DFT results

Formula	Symmetry	Case	Functional	Result
Ge2PbC3	P3m1	neutral Pb-on-Ge antisite (site 2 of 2), 24-atom cell	DFT-PBEsol	density of states within about 0.4 eV of the Fermi level 0.155 states/eV per atom
InLiO	P4/mmm	neutral In-on-Li antisite, 24-atom cell	DFT-PBEsol	density of states within about 0.4 eV of the Fermi level 0.152 states/eV per atom
tetragonal BaNi₂P₄	-	neutral Ba vacancy (V_Ba), 28 atoms per supercell	DFT-PBE	density of states within about 0.4 eV of the Fermi level 0.431 states/eV per atom
triclinic C5 Nb1 Ta2 W3	P1	-	DFT-r2SCAN	density of states within about 0.4 eV of the Fermi level 0.366 states/eV per atom; energy of mixing from Nb3W3C5 and Ta3W3C5 in the Cm structure 1.776 meV/atom